Simulation summary

crystal; symmetry; case; method; computed electronic band gap [eV]
Fe3SO6; R3; -; LDA; 0.00
Fe2CdSr3O6; C2/m; (100) plane strained biaxially by +0.8%; GGA-PBE; 0.00
Sn2SSe2Te; P3m1; at 2 GPa; PBE+D3(BJ); 0.00
Al2GaSb3; P3m1; +2.4% uniaxial deformation along [0001], cell otherwise fixed; HSE06@PBE; 0.84